DFT results

CdInPSe (R3m), holes / HSE06 with spin–orbit coupling / (PF/τ)_max (300 K, abs(S) ≥ 100 μV/K) 7.5 ×10¹⁰ W/(m K² s) / (PF/τ)_max (600 K, abs(S) ≥ 100 μV/K) 33 ×10¹⁰ W/(m K² s)
Pb2Bi2Se5 (P-3m1) / HSE06 with spin–orbit coupling / electrical conductivity per relaxation time σ/τ of the undoped material at 300 K 0.0020 ×10¹⁸ per Ω m s / electrical conductivity per relaxation time σ/τ of the undoped material at 600 K 0.13 ×10¹⁸ per Ω m s / electrical conductivity per relaxation time σ/τ of the undoped material at 900 K 0.73 ×10¹⁸ per Ω m s
Sr2MgAu4Al3 (P-4m2) / PBEsol with spin–orbit coupling / plasma frequency 4.3 eV / ⟨v_F²⟩^(1/2) 0.53 ×10⁶ m/s / electron–phonon coupling-weighted log-average phonon energy ħω_log 7.5 meV / λ-weighted rms phonon frequency √⟨ω²⟩ 14 meV / λ⟨ω²⟩ 120 meV² / median phonon energy weighted by α²F(ω)/ω 6.5 meV
Ga2Te3 (I41md) / r2SCAN+rVV10 (remark: without LO-TO splitting) / highest Γ-point phonon frequency 257 cm^-1